compound & case & method & remark & core-level In 3d binding-energy shift (relative to its element's mean in the defect-free film) [eV] \\
\hline
amorphous InGaZnO4 & In atom (neighbours O at 2.06, 2.08, 2.19 and 2.27 Å; H at 1.85 Å; nearest metal In at 3.13 Å; 1.85 Å from the defect) at an O vacancy holding two H (charge +2; as one H on metal and a hydroxyl; the missing O was bonded to 2 In and 1 Zn; nearest metals In at 2.0 Å, In at 2.3 Å, Zn at 2.7 Å, Ga at 3.4 Å and Ga at 3.6 Å) & r2SCAN ΔSCF & not checked against measurements; a learned potential made the glass; the structure isn't a minimum in HSE06; without the cell's charged background, about 0.2 eV higher per unit of positive charge & 0.52 \\